Simulation summary

formula; space group; system; functional; calculated energy gap between occupied and unoccupied states [eV]
ordered Cd₀.₈₇₅Hg₀.₁₂₅S₀.₇₅Te₀.₂₅; #156; neutral Te vacancy defect (site 2 of 2), simulation box of 48 atoms; TM; 0.000